Computed values

At the r2SCAN+rVV10 level, KI2O5F (#8) shows a static k value of 11.